## wurtzite GaN, nearest-neighbor $\mathrm{Fe_{Ga}}$–$\mathrm{O_{N}}$ pair, most stable geometry for each charge state
DD-r²SCAN results
remark: not checked against measurements
lowest eigenvalue of the elastic dipole tensor in charge state +1, with the Fermi level at the VBM (positive for lattice expansion): -0.9 eV
middle principal elastic dipole moment at charge +1, Fermi level at VBM (sign convention: positive expands the crystal): 2.9 eV
most positive principal value of the elastic dipole tensor for charge state +1, Fermi level pinned at the VBM (positive for an expansive defect): 4.0 eV

## diamond (C), nearest-neighbor $\mathrm{Be_{C}}$–$\mathrm{Mg_{C}}$ pair, most stable geometry for each charge state
DD-r²SCAN results
lowest eigenvalue of the elastic dipole tensor in charge state -2, with the Fermi level at the VBM (positive for lattice expansion): 17.0 eV
middle principal elastic dipole moment at charge -2, Fermi level at VBM (sign convention: positive expands the crystal): 41.0 eV
most positive principal value of the elastic dipole tensor for charge state -2, Fermi level pinned at the VBM (positive for an expansive defect): 41.0 eV

## wurtzite BeO in P6$_3$mc, No. 186, nearest-neighbor $\mathrm{V_{Be}}$–$\mathrm{V_{Be}}$ pair, most stable geometry for each charge state
HSE06 hybrid DFT results
remark: not checked against measurements
lowest eigenvalue of the elastic dipole tensor in charge state -2, with the Fermi level at the VBM (positive for lattice expansion): 4.5 eV
middle principal elastic dipole moment at charge -2, Fermi level at VBM (sign convention: positive expands the crystal): 12.3 eV
most positive principal value of the elastic dipole tensor for charge state -2, Fermi level pinned at the VBM (positive for an expansive defect): 13.7 eV

## ordered Hf$_{0.5}$Zr$_{0.5}$O$_2$ in Pc, No. 7, nearest-neighbor $\mathrm{W_{Hf}}$–$\mathrm{V_{O}}$ pair, atomically ordered alloy, global-minimum geometry for each charge state q
DD-r²SCAN results
remark: not checked against measurements
lowest eigenvalue of the elastic dipole tensor in charge state +4, with the Fermi level at the VBM (positive for lattice expansion): -11.6 eV
middle principal elastic dipole moment at charge +4, Fermi level at VBM (sign convention: positive expands the crystal): 1.8 eV
most positive principal value of the elastic dipole tensor for charge state +4, Fermi level pinned at the VBM (positive for an expansive defect): 11.3 eV

## m-HfO$_2$, $\mathrm{Ni_{i}}$ center, most stable geometry for each charge state
HSE06 hybrid DFT results
remark: not checked against measurements
lowest eigenvalue of the elastic dipole tensor in charge state +2, with the Fermi level at the VBM (positive for lattice expansion): 2.8 eV
middle principal elastic dipole moment at charge +2, Fermi level at VBM (sign convention: positive expands the crystal): 9.0 eV
most positive principal value of the elastic dipole tensor for charge state +2, Fermi level pinned at the VBM (positive for an expansive defect): 11.7 eV

## α-Al$_2$O$_3$, nearest-neighbor $\mathrm{C_{Al}}$–$\mathrm{Ge_{Al}}$ pair, most stable geometry for each charge state
HSE06 hybrid DFT results
remark: not checked against measurements
lowest eigenvalue of the elastic dipole tensor in charge state +2, with the Fermi level at the VBM (positive for lattice expansion): -4.3 eV
middle principal elastic dipole moment at charge +2, Fermi level at VBM (sign convention: positive expands the crystal): -4.3 eV
most positive principal value of the elastic dipole tensor for charge state +2, Fermi level pinned at the VBM (positive for an expansive defect): 22.6 eV

## cubic Y$_2$O$_3$ in Ia$\bar{3}$, No. 206, nearest-neighbor $\mathrm{Ge_{Y}}$–$\mathrm{H_{i}}$ pair, most stable geometry for each charge state
DD-r²SCAN results
remark: the pair may not be bound; not checked against measurements
lowest eigenvalue of the elastic dipole tensor in charge state -2, with the Fermi level at the VBM (positive for lattice expansion): 5.5 eV
middle principal elastic dipole moment at charge -2, Fermi level at VBM (sign convention: positive expands the crystal): 11.6 eV
most positive principal value of the elastic dipole tensor for charge state -2, Fermi level pinned at the VBM (positive for an expansive defect): 14.0 eV

## zinc-blende AlAs in F-43m, Zn on Al's site next to a vacancy of Al, in the lowest form on its migration path
HSE06 hybrid DFT results
remark: the pair may not be bound; a rival form or path lies close; not checked against measurements
lowest eigenvalue of the elastic dipole tensor in charge state -4, with the Fermi level at the VBM (positive for lattice expansion): -3.2 eV
middle principal elastic dipole moment at charge -4, Fermi level at VBM (sign convention: positive expands the crystal): -3.0 eV
most positive principal value of the elastic dipole tensor for charge state -4, Fermi level pinned at the VBM (positive for an expansive defect): -2.6 eV

## monoclinic ZrO$_2$, interstitial vanadium, in the energetically most favorable arrangement on its migration route
r2SCAN meta-GGA results
remark: a rival form or path lies close; the supercell may bias an open shell's anisotropy; not checked against measurements
lowest eigenvalue of the elastic dipole tensor in charge state +2, with the Fermi level at the VBM (positive for lattice expansion): -5.4 eV
middle principal elastic dipole moment at charge +2, Fermi level at VBM (sign convention: positive expands the crystal): 10.2 eV
most positive principal value of the elastic dipole tensor for charge state +2, Fermi level pinned at the VBM (positive for an expansive defect): 17.6 eV

## wurtzite ZnO in P63mc, Cr on Zn's site, in its lowest form at each charge
r2SCAN meta-GGA results
remark: not checked against measurements
lowest eigenvalue of the elastic dipole tensor in charge state +2, with the Fermi level at the VBM (positive for lattice expansion): 4.2 eV
middle principal elastic dipole moment at charge +2, Fermi level at VBM (sign convention: positive expands the crystal): 6.5 eV
most positive principal value of the elastic dipole tensor for charge state +2, Fermi level pinned at the VBM (positive for an expansive defect): 6.5 eV

## MgO in Fm$\bar{3}$m, No. 225, nearest-neighbor $\mathrm{Na_{Mg}}$–$\mathrm{Ti_{Mg}}$ pair, most stable geometry for each charge state
DD-r²SCAN results
remark: not checked against measurements
lowest eigenvalue of the elastic dipole tensor in charge state +1, with the Fermi level at the VBM (positive for lattice expansion): 4.5 eV
middle principal elastic dipole moment at charge +1, Fermi level at VBM (sign convention: positive expands the crystal): 6.5 eV
most positive principal value of the elastic dipole tensor for charge state +1, Fermi level pinned at the VBM (positive for an expansive defect): 6.7 eV

## Si-I, nearest-neighbor $\mathrm{Se_{Si}}$–$\mathrm{V_{Si}}$ pair, most stable geometry for each charge state
DD-r²SCAN results
remark: the spin is unsure
algebraically smallest eigenvalue of P$_{ij}$, the elastic dipole tensor, in the 0 charge state (positive if the crystal expands): -8.9 eV
intermediate eigenvalue of the elastic dipole tensor in charge state 0 (positive for lattice expansion): -8.9 eV
elastic dipole tensor, max. principal value (q = 0, > 0 for expansion): 0.4 eV

## cubic GaP, $\mathrm{S_{i}}$ center, in the energetically most favorable arrangement on its migration route
DFT (PBEsol) results
remark: not checked against measurements
algebraically smallest eigenvalue of P$_{ij}$, the elastic dipole tensor, in the 0 charge state (positive if the crystal expands): 4.4 eV
intermediate eigenvalue of the elastic dipole tensor in charge state 0 (positive for lattice expansion): 6.1 eV
elastic dipole tensor, max. principal value (q = 0, > 0 for expansion): 21.7 eV

## α-quartz SiO2 in P3221, Al on Si's site next to interstitial F, in its lowest form at each charge
DD-r²SCAN results
remark: the pair may not be bound; not checked against measurements
lowest eigenvalue of the elastic dipole tensor in charge state -2, with the Fermi level at the VBM (positive for lattice expansion): 5.5 eV
middle principal elastic dipole moment at charge -2, Fermi level at VBM (sign convention: positive expands the crystal): 7.7 eV
most positive principal value of the elastic dipole tensor for charge state -2, Fermi level pinned at the VBM (positive for an expansive defect): 12.7 eV

## Si2N2O in Cmc21, interstitial vanadium (V, which isn't a vacancy), in the lowest form on its migration path
HSE06 hybrid DFT results
remark: a rival form or path lies close; the supercell may bias an open shell's anisotropy; not checked against measurements
lowest eigenvalue of the elastic dipole tensor in charge state +2, with the Fermi level at the VBM (positive for lattice expansion): -12.0 eV
middle principal elastic dipole moment at charge +2, Fermi level at VBM (sign convention: positive expands the crystal): -7.0 eV
most positive principal value of the elastic dipole tensor for charge state +2, Fermi level pinned at the VBM (positive for an expansive defect): -3.6 eV

## 4H-SiC in P6$_3$mc, No. 186, nearest-neighbor $\mathrm{F_{C}}$–$\mathrm{Sc_{Si}}$ pair, most stable geometry for each charge state
DD-r²SCAN results
remark: not checked against measurements
algebraically smallest eigenvalue of P$_{ij}$, the elastic dipole tensor, in the 0 charge state (positive if the crystal expands): 3.0 eV
intermediate eigenvalue of the elastic dipole tensor in charge state 0 (positive for lattice expansion): 13.4 eV
elastic dipole tensor, max. principal value (q = 0, > 0 for expansion): 38.6 eV

## zincblende ZnSe, $\mathrm{Cu_{Zn}}$ center, most stable geometry for each charge state
HSE06 hybrid DFT results
remark: not checked against measurements
algebraically smallest eigenvalue of P$_{ij}$, the elastic dipole tensor, in the 0 charge state (positive if the crystal expands): -3.4 eV
intermediate eigenvalue of the elastic dipole tensor in charge state 0 (positive for lattice expansion): -0.3 eV
elastic dipole tensor, max. principal value (q = 0, > 0 for expansion): -0.3 eV

## hafnon (HfSiO$_4$), nearest-neighbor $\mathrm{N_{O}}$–$\mathrm{V_{O}}$ pair, most stable geometry for each charge state
HSE06 hybrid DFT results
remark: not checked against measurements
lowest eigenvalue of the elastic dipole tensor in charge state -1, with the Fermi level at the VBM (positive for lattice expansion): -3.4 eV
middle principal elastic dipole moment at charge -1, Fermi level at VBM (sign convention: positive expands the crystal): 0.2 eV
most positive principal value of the elastic dipole tensor for charge state -1, Fermi level pinned at the VBM (positive for an expansive defect): 0.3 eV

## sphalerite (ZnS), $\mathrm{Sc_{Zn}}$ center, most stable geometry for each charge state
DD-r²SCAN results
remark: not checked against measurements
algebraically smallest eigenvalue of P$_{ij}$, the elastic dipole tensor, in the 0 charge state (positive if the crystal expands): 5.7 eV
intermediate eigenvalue of the elastic dipole tensor in charge state 0 (positive for lattice expansion): 5.7 eV
elastic dipole tensor, max. principal value (q = 0, > 0 for expansion): 7.0 eV

## rocksalt ZrN in Fm$\bar{3}$m, No. 225, $\mathrm{Pt_{Zr}}$ center
RPBE results
remark: not checked against measurements
lowest principal value of the force dipole tensor (positive when it dilates the crystal): 6.4 eV
median of the three elastic dipole tensor eigenvalues (positive when the crystal tends to expand): 6.7 eV
largest principal value of the elastic dipole tensor (positive for lattice expansion): 10.9 eV

## monoclinic Ga$_2$O$_3$, nearest-neighbor $\mathrm{Mg_{Ga}}$–$\mathrm{Zn_{Ga}}$ pair, most stable geometry for each charge state
DD-r²SCAN results
remark: the pair may not be bound; not checked against measurements
lowest eigenvalue of the elastic dipole tensor in charge state -2, with the Fermi level at the VBM (positive for lattice expansion): 6.8 eV
middle principal elastic dipole moment at charge -2, Fermi level at VBM (sign convention: positive expands the crystal): 7.7 eV
most positive principal value of the elastic dipole tensor for charge state -2, Fermi level pinned at the VBM (positive for an expansive defect): 9.6 eV

## Pt in Fm$\bar{3}$m, No. 225, nearest-neighbor $\mathrm{Mo_{Pt}}$–$\mathrm{V_{Pt}}$ pair, in the energetically most favorable arrangement on its migration route
RPBE results
remark: the same calculation in PBEsol missed its lab check
lowest principal value of the force dipole tensor (positive when it dilates the crystal): -11.4 eV
median of the three elastic dipole tensor eigenvalues (positive when the crystal tends to expand): -10.6 eV
largest principal value of the elastic dipole tensor (positive for lattice expansion): -10.6 eV

## zincblende InP in F$\bar{4}$3m, No. 216, $\mathrm{Pt_{In}}$ center, most stable geometry for each charge state
HSE06 hybrid DFT results
remark: the spin is unsure
lowest eigenvalue of the elastic dipole tensor in charge state -1, with the Fermi level at the VBM (positive for lattice expansion): -8.4 eV
middle principal elastic dipole moment at charge -1, Fermi level at VBM (sign convention: positive expands the crystal): -8.0 eV
most positive principal value of the elastic dipole tensor for charge state -1, Fermi level pinned at the VBM (positive for an expansive defect): -1.8 eV

## alpha-quartz GeO$_2$, $\mathrm{Mg_{i}}$ center, in the energetically most favorable arrangement on its migration route
HSE06 hybrid DFT results
remark: a rival form or path lies close; not checked against measurements
lowest eigenvalue of the elastic dipole tensor in charge state +2, with the Fermi level at the VBM (positive for lattice expansion): -3.0 eV
middle principal elastic dipole moment at charge +2, Fermi level at VBM (sign convention: positive expands the crystal): 0.9 eV
most positive principal value of the elastic dipole tensor for charge state +2, Fermi level pinned at the VBM (positive for an expansive defect): 1.9 eV

## bixbyite In2O3 in Ia-3, Mo on In's site next to Zn on In's site, in its lowest form at each charge
DD-r²SCAN results
remark: not checked against measurements
lowest eigenvalue of the elastic dipole tensor in charge state +2, with the Fermi level at the VBM (positive for lattice expansion): -7.3 eV
middle principal elastic dipole moment at charge +2, Fermi level at VBM (sign convention: positive expands the crystal): -5.2 eV
most positive principal value of the elastic dipole tensor for charge state +2, Fermi level pinned at the VBM (positive for an expansive defect): -2.6 eV

## rhombohedral AlLaO$_3$, nearest-neighbor $\mathrm{Ca_{La}}$–$\mathrm{V_{O}}$ pair, most stable geometry for each charge state
DD-r²SCAN results
remark: rough, as the host's stress is far from linear; the supercell may bias an open shell's anisotropy; not checked against measurements
algebraically smallest eigenvalue of P$_{ij}$, the elastic dipole tensor, in the 0 charge state (positive if the crystal expands): -5.9 eV
intermediate eigenvalue of the elastic dipole tensor in charge state 0 (positive for lattice expansion): -3.7 eV
elastic dipole tensor, max. principal value (q = 0, > 0 for expansion): -2.9 eV